| crystal | symmetry | system | functional | remark | work function [eV] |
|---|---|---|---|---|---|
| TiMoC(11-20) surface | R3m | 7.5 Å slab | LDA | - | 3.64 |
| Ta3WSe8 | - | neutral tantalum-site vacancy (site 1 of 3) in a sheet, 36 atoms per supercell | HSE | - | 5.60 |
| Y3Ag2In(101) surface | P4/mmm | 10.3 Å slab | r²SCAN | - | 3.45 |
| SrZnGa2Sn(100) surface | Imm2 | 8.9 Å slab | HISS | - | 4.01 |
| Sc6Sn2Si(10-10) surface | P-62m | 6.6 Å slab | r²SCAN | - | 3.66 |
| Mg3Ga | - | film, in (111) orientation,, thickness ~12 Å, Y replacing the outermost Ga atoms | HISS | - | 2.86 |
| Pd6ZnIn5(010) surface | C2/m | 13.7 Å slab | GGA-PBEsol | - | 4.56 |
| FeNi5 | P4/mmm | (110) surface, 5.2 Å film | r²SCAN+rVV10 | - | 4.95 |
| Au5Ag2Al(100) surface | Pbam | 11.2 Å slab | HSE | - | 4.60 |
| Rh3Ni4 | - | film, in (001) orientation,, ~12 Å thick ({100} of the parent cubic lattice) | HISS | doubtful | 4.47 |
| Ca4Se3 | R-3m | (10-11) surface, 10.6 Å film | SG4 | doubtful: the cells may differ in a second way, such as a distortion that only some of them made, so their differences needn't come from the stated change | 3.62 |
| BaSrAg2Zn2(11-20) surface | P-3m1 | 4.6 Å slab | optB88-vdW | - | 2.58 |
| V2MoCr | P4/mmm | (110) surface, 4.2 Å film | GGA-PBEsol | - | 4.67 |
| PtCu3(111) surface | Pm-3m | 8.5 Å slab | r²SCAN | - | 4.97 |
| YHfP2(11-20) surface | R-3m | 3.8 Å slab | GGA-PBEsol | - | 3.46 |
| Y8IrZn2(110) surface | C2/m | 9.6 Å slab | HSE12s | - | 3.07 |